Compound, Space group, Case, Method, "Closest phosphorus–zirconium distance, charge state -1 [Å]", "Δr(P) from the lattice site, q = -1 [Å]"
monoclinic ZrO2, P21/c, "P on O's site, on the 4e site with 3 Zr + 1 O neighbours at a mean 2.21 Å", HSE06 hybrid DFT, 2.42, 0.94